Calculated properties

compound & case & method & remark & result \\
\hline
gas-phase dissociative electron attachment e⁻ + Ta(NtBu)F → Ta(NtBu) + F⁻ & - & r²SCAN-D4//ωB97X-D3(BJ) & not checked against measurements & thermochemical threshold at 0 K 3.11 eV \\
bulk ZnO (P63mc) in which boron occupies 6.25% of the zinc positions (impurity density 2.6×10²¹ cm⁻³) & periodic array of neutral dopants, at the undoped r2SCAN lattice, no spin-orbit coupling & TASK on r²SCAN geometries & not checked against measurements & E_F relative to the CB edge (undoped host, equal number of excess electrons, jellium countercharge) 1.741 eV \\
am-InGaZnO4 & O atom (neighbours Zn at 1.93 Å (which has 4 O), Zn at 2.04 Å (4 O), Zn at 2.09 Å (5 O), In at 2.13 Å (5 O); 2.58 Å from the defect) at an O vacancy holding one H (charge +1; as H on metal; the missing O was bonded to 2 In, 1 Ga and 1 Zn; nearest metals Ga at 2.0 Å, In at 2.3 Å, Zn at 2.3 Å, In at 2.4 Å and Zn at 3.3 Å) & LAK on r²SCAN geometries & such values missed their lab check; a learned potential made the glass; the sign means little, as η is near 1 & ¹⁷O C_Q -1.70 MHz; asymmetry parameter of the nuclear quadrupole interaction 0.81 \\
aqueous cleavage of the Si-O bond of Si(OH)3-OH by HO2⁻ (keeping its O-O bond) & 3 further explicit waters, etchant at 1 mol/L, associative path & ωB97M-V/SMD//B3LYP-D4 & this method missed its lab check & G_rel of the reactant complex (RC) at 25 °C, with the infinitely separated reactants set to zero -9.2 kJ/mol; Gibbs free energy of the first transition state (Si-O bond formation) relative to the separated reactants at 25 °C 27.1 kJ/mol; G(adduct intermediate) − G(separated reactants) at 25 °C 9.5 kJ/mol; relative Gibbs energy of TS2 (Si-O cleavage and H transfer, 25 °C, separated reactants = 0) 50.1 kJ/mol; G(product complex) − G(separated reactants) at 25 °C 2.4 kJ/mol \\